Simulation summary

## TaSb2N3 (P4/mmm)
HSE results
lowest optical phonon at the zone centre (negative if imaginary): -209.4 cm⁻¹

## MgCuGa (P-62m, #189)
optB86b-vdW results
formation energy: -0.16 eV/atom